[r²SCAN with HSE06 band edges] SrGa2O4 [P21], Eu on Sr's site, site 2a at 0.2 0 0.04: PL band width W(300 K) for hole capture by the 0 state = 0.52 eV
[DFT-r2SCAN] YPd₂Ge [Pnma, No. 62], (100) surface, top layer Y, then Ge: outward relaxation of surface Y atoms relative to the slab center = -0.28 angstrom
[r²SCAN with HSE06 band edges] Mg₅ZnO₆ [C2/m, No. 12], magnesium-site lithium, site 4g at 0 0.33 0, in the growth that favours it most (remark: further charges may be stable): formation energy E_f of the defect with charge 0 for a Fermi level at the top of the valence band = 1.02 eV, formation energy E_f of the defect with charge -1 for a Fermi level at the top of the valence band = 2.15 eV
[RPA+ on r²SCAN's orbitals] aluminum arsenide, indium hopping between interstitial positions, 1+ charge state: E_mig for diffusion in three dimensions = 0.67 eV